Task: estimate the r²SCAN+D3(BJ) result for a free-standing 2D crystal of BiSbSe<sub>2</sub>Te (No. 160) (2 layers).
Answer: E<sub>vac</sub> − E<sub>CBM</sub> 4.66 eV

Task: estimate the MS2 result for the (110) zinc-blende CdSe surface (No. 216) (12.9 Å film).
Answer: E<sub>vac</sub> − E<sub>CBM</sub> 4.36 eV
In the lab, CdSe (P63mc) shows an electron affinity of 4.95 eV (approximate value).

Task: estimate the r²SCAN+D4 result for a free-standing 2D crystal of InGaSSe (No. 160) (1 layer) (remark: doubtful).
Answer: E<sub>vac</sub> − E<sub>CBM</sub> 4.31 eV

Q: What does PBE give for the (010) In<sub>3</sub>GaN<sub>4</sub> surface (No. 8) (5.2 Å film)?
A: The E<sub>vac</sub> − E<sub>CBM</sub> is 4.78 eV.